Computed values

Cd3Mg2SeTe4 (I-4m2); PET-OMat-S+D3(BJ) (machine-learned potential); lowest optical phonon frequency at Γ (imaginary shown as negative): 27.56 cm-1